Calculated properties

GaAl4PSb4 in R3m (+2% biaxial strain in the (0001) plane) was studied in r2SCAN+SOC, where its calculated energy band gap equals 0.25 eV. SiS2 in P21/c was studied in TPSSh, where its calculated energy band gap equals 3.92 eV. Within TM, VK3Se4 in #217 (on the lattice of Tl3VSe4) is found to have a calculated energy band gap of 1.12 eV. Within HSE03, Al4InSb5 in #119 (-1.6% biaxial strain in the (001) plane) is found to have a calculated energy band gap of 1.41 eV.